Calculated properties

crystal, space group, system, theory, result
Na2Mn(NH2)4(010), "P21/c, no. 14", "top layer a half-occupied layer of H, then H, H, N, H, N, Na, H, Mn, N, NaH, H, N, H, H, N, H, NaH, N, Mn, H, Na, N, H, N, H, H, 2 H and H", r²SCAN, moment within spheres of topmost atoms (Mn) 4.01 μB
TiW(100), "Fd-3m, no. 227", "top layer TiW, then TiW", r²SCAN, moment within spheres of topmost atoms (Ti) 0.23 μB
Sc2Cr4Si5(010), "Ibam, no. 72", "top layer Si, then Cr", r²SCAN, moment within spheres of topmost atoms (Cr) 2.55 μB
Cr2P5O16, P2/c, "(010) surface, ending in 2 P over 4 O", r²SCAN, moment within spheres of topmost atoms (Cr) 2.27 μB
FeGa2(PO4)3(10-1), "C2, no. 5", "top layer O, then O and GaPO2", r²SCAN+U, moment within spheres of topmost atoms (Fe) 3.80 μB
BaCuO2(001), "Cmcm, no. 63", "top layer BaCuO2, then BaCuO2, pattern: 2 of 2 that end so", r²SCAN, moment within spheres of topmost atoms (Cu) 0.37 μB
GdTi2O5, Pbam, "(101) surface, ending in Ti over GdO2, pattern: 1 of 2 that end so", r²SCAN+U, moment within spheres of topmost atoms (Gd) 6.84 μB; moment within spheres of topmost atoms (Ti) 0.43 μB
B35 CoSn(10-11), -, "top layer a half-occupied layer of Co, then Sn", r²SCAN, moment within spheres of topmost atoms (Co) 1.79 μB